At the PET-OMat-S (machine-learned potential) level, cubic NbNi₄Co (space group F4̄3m, #216) shows a longitudinal speed of sound in a polycrystal of 6.221 km/s, a transverse speed of sound in a polycrystal of 3.375 km/s and an elastic Debye temperature of 489.9 K. According to PBEsol+DMFT, orthorhombic ZnNiO₂ (space group Pmmm, #47) has a largest lasting moment of a d shell in the paramagnet of 1.883 μB and a largest instantaneous moment of a d shell of 1.912 μB. According to MACE-MPA-0 (machine-learned potential), tetragonal Cu₃AsSe₄ (space group I4̄2m, #121) (+1% biaxial strain in the (110) plane) has an energy relative to the unstrained cell of 1.047 meV/atom and a mean in-plane stress, positive in tension of 0.750 GPa. At the mBEEF level, cubic K₂NaFeBr₆ (space group Fm3̄m, #225) (remark: not the ground state) shows a largest spin moment on one atom of 3.951 μB.